[r²SCAN+rVV10] polar orthorhombic (Pca21) HfO2 with Ba on 3.12% of the cation sites and compensating vacancies on 1.56% of the O sites, (001) film at -1% biaxial strain, one quasi-random Hf31BaO63 cell: mean Bader charge of Ba = 1.52 e, mean Bader charge of Hf = 2.72 e, mean Bader charge of O = -1.36 e
[r²SCAN+rVV10] polar Pca2₁ ZrO₂ containing Ba on 3.12% of cation sites together with compensating O-site vacancies on 1.56% of O sites, 0% biaxial strain relative to the polar phase's (001) plane, lowest-energy orientation for this phase, one Zr₃₁BaO₆₃ SQS cell: mean Bader charge of Ba = 1.53 e, mean Bader charge of Zr = 2.68 e, mean Bader charge of O = -1.34 e